crystal, system, method, remark, result
"near-interfacial V_O defect containing 2 added H atoms, a-SiO2 on a-InGaZnO4", "d_int = 6.3 Å (in a-InGaZnO4, from interface #2)", HSE06, one site in one model; an unsure charge correction; a lower structure may be missing; the passivant doesn't stay bonded at the defect; includes a wider rearrangement of the stack; its depth differs with its charge; not checked against measurements, "binding energy relative to 2 separated H interstitials 6.0 Å deep in amorphous InGaZnO4 (positive for binding), with the Fermi level at the a-InGaZnO4 VBM -0.22 eV; energy gained by binding 2 separate interstitial H atoms from 6.0 Å into a-InGaZnO4 (positive if bound), E_F at the middle of the a-InGaZnO4 band gap -0.22 eV; binding energy, positive = bound, referenced to 2 separate H interstitial atoms 6.0 Å into the amorphous InGaZnO4, at E_F = E_C(a-InGaZnO4) -0.22 eV"
"the aqueous conversion of [Ca(C2H3O2)(OH)(H2O)4] (distorted capped octahedral, singlet, ligand bound by 2 carboxyl O) to [Ca(C2H3O2)(OH)(H2O)3] (octahedral, singlet, ligand bound by 2 carboxyl O)", "balanced by liquid water; ligand, in any protonation state: acetate", PBE0-D3(BJ)/SMD//B3LYP-D4 with no outer waters, not checked against measurements, standard Gibbs energy difference (products − reactants) at 25 °C -2.2 kJ/mol
Al(CH3CH(CH2)CH3)Cl2 adspecies on the Al-terminated (100) surface of NiAl, -, r²SCAN+rVV10//rev-vdW-DF2, the same calculation in rev-vdW-DF2 missed its lab check, "E_ad (negative = bound) -2.88 eV; E_form using solid Al and CH4, HCl and H2 gases as references -2.24 eV"
cubic diamond (C), "Be at a substitutional site complexed with O at a substitutional site, Cs-symmetric defect, net charge -1", HSE06 at r²SCAN's lattice, -, average O–C bond length over 2 bonds to the defect O 1.446 Å; length of the defect's Be-O bond 1.619 Å
amorphous ternary oxide containing indium and gallium in a mole ratio of 1 to 5, "O atom (bonded to 3 Ga; 3.85 Å from the defect) at interstitial H (charge -1; as a hydroxyl; nearest metals Ga at 2.5 Å, Ga at 2.5 Å, Ga at 2.6 Å, Ga at 2.6 Å and Ga at 3.0 Å)", r2SCAN, "not checked against measurements; a learned potential made the glass; metals trap two of the electrons, and in HSE06 such forms are almost never as stable as charge +1; without the cell's charged background, about 0.2 eV higher per unit of positive charge; with the core hole its sign may differ", initial-state O 1s core-level shift (CLS) from the mean O binding energy in the defect-free film 0.37 eV; initial-state oxygen 1s core-electron binding energy minus that of the same atom without the defect 0.09 eV
β-Si3N4(10-10) surface terminated with 4.5 NH2 and 4.5 NH per nm², "band of the antisymmetric C-H stretch of CH3 bonded to N (the 2nd highest in wavenumber of 3 such; 4 modes per cell) at the reacting site after the step N-H* + Hf(NMe2)4 → N-Hf(NMe2)3* + HNMe2, lateral cell size 1.3 nm²", PBEsol, the product may have lower forms, average length of the stretching bonds 1.114 Å
Si(111) surface with each topmost Si atom bonded to one H atom, "etch step (*Si)GeHCl2 + H(g) → *Si• + GeH2Cl2(g) (H• breaking the last Ge-Si back bond, from the Ge side), periodic slab with a lateral area of 1.15 nm²", r²SCAN+rVV10, -, "outward surface dipole change per cell from before to after the step, with any gas-phase product removed 0.31 e Å"
α-cristobalite SiO2(101) with 4.9 single silanols per nm², "reaction In-O-H* + SiH3(NiPr2) → In-O-SiH3* + HNiPr2 (next cycle's ligand exchange; following O-H* + InMe3 → O-InMe2* + CH4 and then O-InMe2* + H2O → O-InMe(OH)* + CH4 and then O-InMe(OH)* + H2O → O-In(OH)2* + CH4; the grafted In is bonded to one O and one OH of the surface), 1.63 nm² cell", RPBE//r²SCAN+rVV10, r2SCAN+rVV10 missed its lab check on barriers; a barrierless path may exist; a lower path may exist; the starting surface has a lower form, forward barrier from the adsorbed state 0.19 eV; relative energy of the TS (separated reactants = 0) 0.93 eV
F adatom on freestanding monolayer 2H-MoS2 under 2% biaxial tensile strain, -, rev-vdW-DF2, not checked against measurements, uncharged-defect formation energy (μ from F2 gas) -0.58 eV
an extra Rh atom in amorphous Zr2Al2O7, "charge +3, mean over cells' lowest sites", r2SCAN, this method missed its lab check; a learned potential made the glass, minimum interatomic distance to Rh 1.98 Å
amorphous ternary oxide containing gallium and zinc in a mole ratio of 1 to 1, "Ga atom (bonded to 4 O at 1.80 to 1.89 Å), melt-quench model no. 8, without defects", r²SCAN with semicore states, such values missed their lab check; a learned potential made the glass, ⁷¹Ga quadrupolar coupling constant C_Q -18.1 MHz
vertically stacked bilayer of ZrSSe over SnS2 (ZrSSe ordered S-Zr-Se from below) at the midway point between AbC AbC and AbC BcA stacking, "stacking listed bottom to top, anions in uppercase, layers strained to a common in-plane lattice constant", optB86b-vdW, not checked against measurements; sensitive to the choice of valence shells, stacking energy relative to AbC AbC 24.33 meV per unit cell; vertical distance between the nearest atomic planes of adjacent layers 3.074 Å